Crystal & Symmetry & Theory & Result \\
\hline
Na3RaAs2 & Immm & r2SCAN+rVV10 & average atomic basin volume of sodium from Bader analysis 11.0 Å3; average atomic basin volume of radium from Bader analysis 34.9 Å3; average atomic basin volume of arsenic from Bader analysis 50.0 Å3 \\
In₂S (indium(I) sulfide) & P31m, trigonal & r2SCAN+rVV10 & average atomic basin volume of indium from Bader analysis 24.2 Å3; average atomic basin volume of sulfur from Bader analysis 25.7 Å3 \\
PdAuGa4 & P4/mmm & r2SCAN meta-GGA & average atomic basin volume of palladium from Bader analysis 20.5 Å3; average atomic basin volume of gold from Bader analysis 24.5 Å3; average atomic basin volume of gallium from Bader analysis 15.8 Å3 \\
CoEuLaH₆ & F4̄3m, cubic & r2SCAN meta-GGA & average atomic basin volume of lanthanum from Bader analysis 20.9 Å3; average atomic basin volume of europium from Bader analysis 18.7 Å3; average atomic basin volume of cobalt from Bader analysis 11.0 Å3; average atomic basin volume of hydrogen from Bader analysis 7.7 Å3 \\